{"compound": "near-interfacial V_O in an amorphous HfO2/InGaZn4O7 bilayer, both layers amorphous", "system": "0.6 Å from interface 1 in a-InGaZn4O7, coordinated by 1 Ga, 1 Hf and 1 Zn", "method": "r2SCAN meta-GGA", "remark": "one site in one model; shallow levels aren't counted; a nearby site is lower; a lower state of another sort isn't counted; includes a wider rearrangement of the stack; a lower structure may be missing", "stable charge across the gap of amorphous InGaZn4O7 [e]": 2}
{"compound": "Zn substituting for Al near the a-Al2O3/a-InGaZn4O7 interface", "system": "d = 2.1 Å from interface 1 into a-Al2O3, local coordination 4 × O", "method": "TASK", "remark": "one site in one model; shallow levels aren't counted", "stable charge across the gap of amorphous InGaZn4O7 [e]": -1}